Calculated properties

At the SOGGA11-X level, Fe substituting for Ni in cubic RbNiF3 (Pm-3m) (1 in 6) shows a theoretical electronic gap between occupied and empty levels of 4.973 eV, a M_tot per cell of 2 μ_B and a maximum site-projected spin moment of 3.727 μ_B. At the M08-HX level, a La substitutional on Ca (La_Ca) in CaRhF₆ (R3̄) (1/4 substitution) shows a theoretical electronic gap between occupied and empty levels of 2.849 eV, a M_tot per cell of 3 μ_B and a maximum site-projected spin moment of 0.863 μ_B. According to vdW-DF2, a neutral missing Si atom (V_Si) (site 6 of 6) in Sn₂Ge₂Si₃ (P1) (28-atom host supercell) has a theoretical electronic gap between occupied and empty levels of 0.000 eV. According to GGA-PBEsol, a Cl substitutional on Se (Cl_Se) (site 3 of 4) in MgPb₂Se₃ (P3̄m1) (1/18 substitution) has a theoretical electronic gap between occupied and empty levels of 0.000 eV. According to r²SCAN, a vanadium substitutional on Hf (site 1 of 2) in ordered Hf₀.₇₅Zr₀.₂₅O₂ (C2/m) (1/12 substitution) has a theoretical electronic gap between occupied and empty levels of 0.952 eV. According to GGA-PBEsol, a Si substitutional on As (Si_As) (site 3 of 6) in ordered Ga₀.₅Al₁.₅BAs₃ (P3m1) (1/24 substitution) has a theoretical electronic gap between occupied and empty levels of 0.000 eV. At the AM05 level, a neutral missing P atom (V_P) in CdSiAsP (I2₁2₁2₁) (32-atom host supercell) shows a theoretical electronic gap between occupied and empty levels of 0.000 eV. According to mBEEF, a neutral Li interstitial (Liᵢ) in AlBr₄ (P1̄) (30-atom host supercell) has a theoretical electronic gap between occupied and empty levels of 1.347 eV. At the GGA-PBEsol level, a S substitutional on Se (S_Se) (site 1 of 3) in a sheet of ordered WSe₁.₅Te₀.₅ (5.56% S substitution) (remark: doubtful: the result may owe much to the strain of another method's geometry) shows a theoretical electronic gap between occupied and empty levels of 0.000 eV. At the r²SCAN level, a neutral missing Mg atom (Va_Mg) (site 1 of 3) in Mg₅VO₆ (C2/m) (36-atom host supercell) shows a theoretical electronic gap between occupied and empty levels of 0.000 eV. According to r²SCAN+D3(BJ)-ATM, chalcopyrite CuInSe2 (I-42d) has a theoretical electronic gap between occupied and empty levels of 0.031 eV. According to HSE, Sb4Te3 (R-3m) has a theoretical electronic gap between occupied and empty levels of 0.000 eV.